compound, symmetry, method, V/N [Å3/atom]
rhombohedral InBiS2, R-3m, r2SCAN, 25.8
hexagonal NbAuMg, P63/mmc, r2SCAN, 17.5